First-principles data

We ran r2SCAN+rVV10//rev-vdW-DF2 on the elementary step Al(N(CH$_3$)$_2$)2* + TiCl$_4$* → Al(N(CH$_3$)$_2$)2Cl* + TiCl$_3$* over Al$_3$Ti(110) with Al termination (remark: this method puts whole depositions too far uphill; may include the slab's own magnetism) and found that its energy of reaction with all species adsorbed separately is -0.06 eV. We ran rev-vdW-DF2 on the elementary step SiF$_2$* → SiF* + F* on O-covered Mo(110) with 10.7 preadsorbed O atoms per nm² (1.12 nm² cell) (remark: the layer has a lower arrangement that the search missed; the layer rearranges into a higher form than its reference, and a lower one may exist) and found that its Si-F separation at the saddle point for the dissociating bond is 2.16 Å, its modulus of the imaginary harmonic frequency of the transition structure on a rigid slab is 227 1/cm, its total net Bader charge of the adsorbed species in the TS geometry is -0.55 e and its E$_{ZPE}$(TS) − E$_{ZPE}$(IS) is -0.03 eV. When O_S in free-standing monolayer 2H-MoS$_2$ under 2% biaxial compressive strain is calculated with r2SCAN+rVV10, the most stable charge state for E$_F$ at midgap is 0.00 e. We ran RPBE//rev-vdW-DF2 on the reaction C6H6* → CHCHCHCHCHCH* on Al-terminated γ-TiAl(110) (remark: not checked against measurements) and found that its energy of reaction with all species adsorbed separately is 1.31 eV. We ran transition-state theory on rev-vdW-DF2//r2SCAN+rVV10 on the reaction O-H* + Ru(tmm)(CO)3 → O-Ru(CO)3(tmm·H)* (Ru(tmm)(CO)3 = tricarbonyl(trimethylenemethane)ruthenium) at a full inhibitor layer of bis(dimethylamino)dimethylsilane (bound by SiMe2(NMe2)2 + H* → SiC4H12N* + C2H7N; 1.9 per nm²), less one molecule per cell, on amorphous RuO$_2$ film on Ru(0001) bearing 3.8 OH/nm² (model of the native oxide on Ru) (1.57 nm² cell, gas at 10 Pa) (remark: not checked against measurements; from a constrained structure, not a true saddle; its electronic state is in doubt; one patch of a glass that a learned potential made; other bonds change too; the true top may be higher; with estimated vibrations) and found that its log10 k$_r$ (reverse reaction, k$_r$ in s⁻¹) at 250 °C is 3.5. We ran rev-vdW-DF2 on atomic Br adsorbed on Si-terminated TiSi(210) (axes b < c < a) (remark: this method missed its lab check on binding energies) and found that its free energy of adsorption with harmonic vibrational contributions at 200 °C and 10 Pa is -2.27 eV, its free energy of adsorption with harmonic vibrational contributions at 300 °C and 10 Pa is -2.07 eV and its free energy of adsorption with harmonic vibrational contributions at 400 °C and 10 Pa is -1.87 eV. We ran PBEsol on HSE06 geometries on $\mathrm{Nb_{Si}}$ in diamond cubic Si in Fd$\bar{3}$m (charge 0, spin 1/2, about D2d symmetry, nucleus: Si with 3 Si at 2.34 to 2.35 Å and 1 Nb at 2.51 Å, 2.51 Å from the atom with the most spin, mean of 4 alike) and found that its site spin magnetisation (Voronoi-cell integration) is 0.024 electrons. When an O atom (bonded to 3 In; 2.87 Å from the defect) at an O vacancy holding one H (charge +1; as H on metal; the missing O was bonded to 3 In; nearest metals In at 1.8 Å, In at 2.2 Å, In at 2.3 Å, In at 3.2 Å and In at 3.6 Å) in a-InGaZnO (In:Ga:Zn = 10:1:1) is calculated with LAK on r2SCAN geometries (remark: such values missed their lab check; a learned potential made the glass), the nuclear quadrupole coupling constant C_Q of ¹⁷O is 3.79 MHz.